According to hybrid DFT (HSE06), CsCl-type rhodium aluminide has a DOS within ~0.4 eV of EF of 0.191 states/eV per atom.
At the BLYP level, Cu3Au-type Ir3V shows a DOS within ~0.4 eV of EF of 0.720 states/eV per atom.
According to PET-OMAD-S (machine-learned potential), Ba2SrAu6 in P6/mmm has a lowest zone-center optical phonon frequency (negative if imaginary) of 35.76 cm-1.
According to vdW-DF3-opt2, a neutral S vacancy in PbCd2STe2 in P3m1 (24-atom cell, from the pure elements) (remark: doubtful: it includes the strain energy of another functional's geometry) has a defect formation enthalpy ΔHf of 1.8 eV.
According to MACE-MPA-0 (machine-learned potential), a neutral Mo vacancy (V_Mo) (6-fold site) in Mo9NiSi6 in No. 5 (32-atom cell, chemical potentials of the pure elements) has a defect formation enthalpy ΔHf of 1.7 eV.
According to MACE-MPA-0 (machine-learned potential), Ca4CoIrRu2Sn8 in No. 8 has an average volume per atom of 22 Å3/atom.
According to HSE12s, a (001) film of Mg2Pd2Ga3 (about 12 Å thick (on the ordered crystal's own axes), with Al for the outermost Ga) has a DOS within ~0.2 eV of EF of 0.292 states/eV per atom.
According to DFT (LDA), a neutral In-on-Al antisite (In_Al) (site 1 of 2) in ordered In0.5Al0.5Sb in No. 160 (32-atom simulation cell) has a calculated gap between the highest occupied and lowest unoccupied levels of 0.164 eV.
At the hybrid DFT (HSE06) level, a neutral native S interstitial (S_i) in BaCuLaS2Se in No. 63 (36-atom simulation cell) shows a calculated largest spacing between adjacent energy levels near the Fermi level of 2.362 eV and a calculated gap between the highest occupied and lowest unoccupied levels of 2.362 eV.
At the DFT-PBEsol level, a neutral Se vacancy (V_Se) (site 3 of 3) in a sheet of ordered HfPtS1.5Se2.5 (36-atom cell, chemical potentials of the pure elements) shows a defect formation enthalpy ΔHf of 1.5 eV.
At the DFT-PBEsol level, CaHfO8V2 in No. 119 shows an average volume per atom of 12 Å3/atom.
According to DFT (LDA), a neutral O vacancy (V_O) in O6PtRa2Sc in No. 225 (40-atom cell, chemical potentials of the pure elements) (remark: doubtful: it includes the strain energy of another functional's geometry) has a defect formation enthalpy ΔHf of 3.1 eV.
At the DFT (r2SCAN) level, Te incorporated on the Ag sublattice (Te_Ag) in AgC2N3 (silver dicyanamide) in No. 62 (site fraction 1/8) shows a highest spin moment of any atom of 0.246 μ_B.
According to hybrid DFT (HSE06), a (110) surface slab of Mg3PdZn (thickness ≈ 9 Å, indices referred to the ordered cell, Al substituted for the outermost Mg) has an E_vac − EF of 3.9 eV.
At the DFT (r2SCAN) level, the (10-10) surface plane of Cd5S2Se4Zn in No. 157 (18.9 Å thin film) shows a surface energy γ of 0.4 J m⁻².
At the AM05 level, CGe2Si7 in No. 44 shows a G_Hill of 60.51 GPa, a Hill Young's modulus EH of 150.6 GPa, a Poisson's ratio (Voigt–Reuss–Hill average) of 0.244 and an empirically estimated Vickers hardness of 9.138 GPa.
According to PET-MAD-S 1.6 (machine-learned potential), ordered Ga0.8Al0.2As0.2Sb0.8 in No. 160 has a ΔEf of -0.3 eV per atom.
According to r²SCAN+SOC, BaZn2Ga5 in Immm has a DOS within ~0.4 eV of EF of 0.252 states/eV per atom.
According to hybrid DFT (HSE06), the (10-10) surface of Ca3PdIn3Ge2 in P-62m (18.9 Å film) has an E_vac − EF of 3.3 eV.
At the DFT-PBEsol level, the (11-20) surface plane of InLaPdPt in No. 160 (9.2 Å thin film) shows an E_vac − EF of 3.9 eV.
According to r²SCAN+rVV10, a neutral V-on-Al antisite in V2CoAl in I4/mmm (32-atom cell) has a DOS within ~0.4 eV of EF of 0.783 states/eV per atom, a spin polarization near the Fermi level of 4.04 % and a highest spin moment of any atom of 1.041 μ_B.
According to SOGGA, AgAuGaY in No. 44 has a DOS within ~0.4 eV of EF of 0.353 states/eV per atom.
At the DFT (LDA) level, a neutral Sb-on-Te antisite (Sb_Te) (site 1 of 2) in La8Sb3SnTe4 in No. 166 (32-atom simulation cell) shows a DOS within ~0.4 eV of EF of 0.344 states/eV per atom.
According to PET-MAD-S 1.6 (machine-learned potential), a neutral Sn vacancy (V_Sn) in CGe14Sn in No. 156 (64-atom cell, chemical potentials of the pure elements) has a defect formation enthalpy ΔHf of 1.3 eV.
At the vdW-DF2 level, ordered In0.25Al0.125Ga0.625P0.75Sb0.25 in No. 8 shows a calculated bandgap of 0.0 eV.
At the DFT-PBEsol level, a neutral Al vacancy (V_Al) (site 1 of 2) in ordered Al0.5Ga0.5N in No. 156 (32-atom cell, chemical potentials of the pure elements) (remark: doubtful) shows a defect formation enthalpy ΔHf of 9.1 eV.
At the B3LYP level, a neutral Se vacancy (site 7 of 8) in TiSn2PtSe8 in P3m1 (36-atom cell) shows a calculated largest spacing between adjacent energy levels near the Fermi level of 0.832 eV and a calculated gap between the highest occupied and lowest unoccupied levels of 0.832 eV.
According to DFT (LDA), the (110) surface of VNi2Ga in Fm-3m (4.0 Å film) has a DOS within ~0.2 eV of EF of 0.888 states/eV per atom.
According to hybrid DFT (HSE06), Ga incorporated on the Zn sublattice (Ga_Zn) (8-fold site) in NiYZn4 in No. 187 (12.5% Ga substitution) has a DOS within ~0.4 eV of EF of 0.376 states/eV per atom.
According to SevenNet-0 (machine-learned potential), O4VW in No. 31 (remark: doubtful: it relaxed to a cell whose proportions differ from the given one's by over 8%) has a G_Hill of 52.29 GPa, a Hill Young's modulus EH of 140.4 GPa, a Poisson's ratio (Voigt–Reuss–Hill average) of 0.342, a vL (polycrystal) of 5.526 km s⁻¹, a polycrystalline shear wave velocity of 2.708 km s⁻¹ and a Debye characteristic temperature from elastic data of 400.0 K.
According to DFT-PBEsol, the (001) surface of LaRuSn in C2/m (5.0 Å film) has a DOS within ~0.2 eV of EF of 0.328 states/eV per atom.
At the rVV10 level, HITeZr in No. 160 shows a CBM effective mass of 0.65 m₀.